- a-InGaZnO (In:Ga:Zn = 4:2:3), Ga atom (bonded to 5 O; 3.31 Å from the defect) at an O vacancy holding one H (charge -1; as H on metal; the missing O was bonded to 2 In and 2 Zn; nearest metals In at 2.1 Å, Zn at 2.2 Å, Zn at 2.3 Å, In at 2.4 Å and In at 2.8 Å): LAK on r²SCAN geometries (remark: such values missed their lab check; a learned potential made the glass; it may ionize in a larger cell; metals trap two of the electrons, and in HSE06 such forms are almost never as stable as charge +1) ⁷¹Ga quadrupolar coupling constant C_Q 16.0 MHz
- amorphous indium-gallium oxide (1:5 In:Ga), Ga atom (bonded to 4 O; to 5 O without the defect; 1.97 Å from the defect) at an O vacancy (charge +2; the missing O was bonded to 1 In and 2 Ga; nearest metals Ga at 2.0 Å, In at 2.4 Å, Ga at 2.5 Å, Ga at 3.4 Å and Ga at 3.7 Å): DFT-r2SCAN (remark: such values missed their lab check; a learned potential made the glass; the structure isn't a minimum in HSE06; includes a lasting rearrangement of the glass) ⁷¹Ga quadrupolar coupling constant C_Q 39.4 MHz, EFG asymmetry parameter η 0.64
- low-density amorphous structure of InGaZnO4 at 5.53 grams per cubic centimetre, Ga atom (bonded to 4 O; 3.58 Å from the defect) at interstitial H (charge -1; as H on metal; nearest metals Zn at 1.7 Å, In at 1.9 Å, Zn at 2.9 Å, In at 2.9 Å and In at 3.4 Å): LAK on r²SCAN geometries (remark: such values missed their lab check; a learned potential made the glass; usually not the lowest form at this charge) ⁷¹Ga quadrupolar coupling constant C_Q 4.9 MHz
- a-InGaZnO (In:Ga:Zn = 5:1:6), Ga atom (bonded to 4 O; 2.85 Å from the defect) at interstitial H (charge -1; as a hydroxyl; nearest metals In at 2.6 Å, In at 2.7 Å, In at 2.7 Å, Zn at 2.8 Å and Ga at 2.9 Å): LAK on r²SCAN geometries (remark: such values missed their lab check; a learned potential made the glass; metals trap two of the electrons, and in HSE06 such forms are almost never as stable as charge +1; includes a lasting rearrangement of the glass) ⁷¹Ga quadrupolar coupling constant C_Q 22.5 MHz